Formula & Case & Theory & Remark & Result \\
\hline
an isolated pair of neutral Co and Tc atoms & lowest electronic state found, classical scattering by the repulsive part of the potential, by centre-of-mass energy & scalar-relativistic ωB97M-V & not checked against measurements & momentum-transfer cross section (at 100 eV) 3.61 Å²; momentum-transfer cross section (at 300 eV) 2.36 Å²; momentum-transfer cross section (at 1000 eV) 1.36 Å²; momentum-transfer cross section (at 3000 eV) 0.733 Å² \\
gas-phase dissociative electron attachment e⁻ + SnMe3(SiMe3) → SnMe3⁻ + SiMe3 & - & PBE0-D3(BJ)//ωB97X-D3(BJ) & not checked against measurements & thermochemical threshold energy at 0 K 1.39 eV \\
HF/H$_3$O⁺ pathway for Si–N cleavage of the SiO_xN_y model cluster Si(OSiH$_3$)(NH$_2$)$_2$-NHSiH$_3$ in water & 3 additional explicit water molecules, 1 M preassociated etchant, associative pathway & PBE0-D3(BJ)/SMD//B3LYP-D4 & this method missed its lab check & Gibbs energy of the reactant complex relative to the separated reactants (25 °C) -25.8 kJ/mol; Gibbs energy of the first transition state relative to the separated reactants (Si-F forms and H transfer, 25 °C) -4.5 kJ/mol; Gibbs energy of the first intermediate relative to the separated reactants (adduct, 25 °C) -41.5 kJ/mol; Gibbs energy of the second intermediate relative to the separated reactants (adduct, 25 °C) -87.4 kJ/mol; Gibbs energy of the third transition state relative to the separated reactants (Si-O forms, 25 °C) -63.2 kJ/mol; Gibbs energy of the third intermediate relative to the separated reactants (adduct, 25 °C) -83.8 kJ/mol \\
gas-phase dissociative ionization e⁻ + Rh(Me-amd)(cod) → Rh(cod) + Me-amd⁺ (rearranged) + 2 e⁻ & Me-amd: N,N'-dimethylacetamidinato, cod: 1,5-cyclooctadiene & r2SCAN-D4//ωB97X-D3(BJ) & not checked against measurements & thermochemical threshold energy at 0 K 12.07 eV \\